Calculated properties

crystal & space group & system & method & remark & result \\
\hline
TiGaAl & I41/amd & (001) surface, 12.0 Å film & r²SCAN & - & work function φ 4.23 eV \\
Cu6Ag & Immm, orthorhombic & - & HISS & - & density of states within about 0.2 eV of the Fermi energy 0.233 states/eV per atom \\
Pd13Tl9 & P-3m1 & neutral Tl vacancy (site 2 of 3), 44-atom cell & HSE & - & density of states within about 0.4 eV of the Fermi energy 0.309 states/eV per atom \\
ZnCaTeO5 & C2/c, monoclinic & Zn(Te)× center, supercell size: 32 atoms, reference: pure elements & r²SCAN & - & defect formation energy 6.74 eV \\
SrCa2Ga9 & R-3m & - & GGA-PBEsol & - & incompressibility 53 GPa \\
AgRh2Y5 & Fmmm, orthorhombic & Mg(Ag) center, 1 out of 4 & vdW-DF3-opt1 & - & density of states within about 0.4 eV of the Fermi energy 0.958 states/eV per atom \\
BaCu2Sb2 & P4/nmm & (100) surface, 6.9 Å film & DFT-LDA & doubtful: it includes the strain energy of another functional's geometry & specific surface energy 0.79 J/m2 \\
LaGe (lanthanum monogermanide) & Pnma, orthorhombic & - & GGA-PBEsol & - & density of states within about 0.4 eV of the Fermi energy 0.801 states/eV per atom \\
TiMoTe4 & P-3m1 & - & DFT-LDA & - & density of states within about 0.4 eV of the Fermi energy 0.414 states/eV per atom \\
Sc4O & Cmce & (110) surface, 5.6 Å film & r²SCAN & - & calculated VBM–CBM gap 0.00 eV \\
Al2Ru3La5 & I213, cubic & V(La)× center (16-fold site), supercell size: 40 atoms, reference: pure elements & TM & doubtful: it includes the strain energy of another functional's geometry & defect formation energy 3.49 eV \\
stannite copper zinc germanium selenide & I-42m, tetragonal & Si(Se) center, 1 out of 16 & r²SCAN & - & energy of substitution 2.31 eV \\
HfNi6Si6 & P6/mmm & - & GGA-PBEsol & - & E_f -0.64 eV/atom \\
B2 AlIr & Pm-3m, cubic & Ni(Ir) center, 1 out of 16 & SevenNet-l3i5 (machine-learned potential) & - & energy of substitution 0.47 eV \\
ZnCdMgSe3 & Cm, monoclinic & V(Se)× center (next to 1 Cd, 1 Mg and 2 Zn), supercell size: 36 atoms, reference: pure elements & r²SCAN & - & defect formation energy 3.56 eV \\
AlIr3NbSi & I4/mmm, tetragonal & - & GGA-PBEsol & - & density of states within about 0.4 eV of the Fermi energy 0.320 states/eV per atom; enthalpy of mixing ΔH_mix from the P4/mmm end members NbIr3Al2 and NbIr3Si2 -29.95 meV per atom \\
GaHf4AsN2 & P-6m2, hexagonal & Hf(i)× center, supercell size: 32 atoms, reference: pure elements & MS-PBEl & doubtful: it includes the strain energy of another functional's geometry & defect formation energy 2.03 eV \\
Fe4Pd3Ni & C2/m & (010) surface, 5.4 Å film & HSE & - & net magnetization 1.85 μB/atom \\
ZrAuGa & F-43m & - & GGA-PBEsol & - & Poisson's ratio (Voigt–Reuss–Hill average) 0.322; longitudinal acoustic velocity (polycrystalline average) 4.511 km/s; isotropic aggregate V_S 2.311 km/s; θ_D from elastic constants 283.5 K \\
Al5Ru6Ti & Cmmm, orthorhombic & - & r²SCAN+SOC & - & density of states within about 0.4 eV of the Fermi energy 0.695 states/eV per atom \\
HgBa2AsSb & P-1, triclinic & V(Ba)× center (8-fold site), 30 atoms/cell & r²SCAN & - & calculated max. energy gap near E_F 0.537 eV; calculated gap between the highest occupied and lowest unoccupied levels 0.000 eV \\
AlFe4Si3 & P4/mmm, tetragonal & Zn(Al) center, 1 out of 4 & HSE & - & density of states within about 0.4 eV of the Fermi energy 0.183 states/eV per atom \\
Ti4AuSbN2 & P-6m2 & neutral Sb vacancy, 32-atom cell & optB86b-vdW & - & density of states within about 0.4 eV of the Fermi energy 0.712 states/eV per atom \\
InAu2Ca & Fm-3m, cubic & Ca(Au)× center, supercell size: 32 atoms, reference: pure elements & AM05 & doubtful: it includes the strain energy of another functional's geometry & defect formation energy 0.32 eV \\